DFT results

Calculations on CrMnRuSi in No. 216 with r²SCAN yield a NN Cr–Mn separation of 2.55 Å, a NN Cr–Si separation of 2.55 Å and a NN Mn–Ru separation of 2.55 Å.

Calculations on MnOF in No. 92 with r2SCAN+U yield a conduction-band effective mass of 1.40 m_0.

With r2SCAN+U, we obtain for SrCrVO5 in No. 15 an average partial charge on strontium by Bader partitioning of 1.65 e, an average partial charge on chromium by Bader partitioning of 1.92 e, an average partial charge on vanadium by Bader partitioning of 2.27 e and an average partial charge on oxygen by Bader partitioning of -1.17 e.

With r²SCAN, we obtain for Ca2Au7 in Cmcm an intraband plasma frequency of 4.27 eV, a root-mean-square Fermi velocity of 7.15 ×10⁵ m/s, a ρλ of 20.3 ×10⁻¹⁶ Ω m², a minimum plasma frequency of 4.17 eV, a largest principal plasma frequency of 4.33 eV and a figure of merit ρλ along the optimal transport axis of 20.0 ×10⁻¹⁶ Ω m².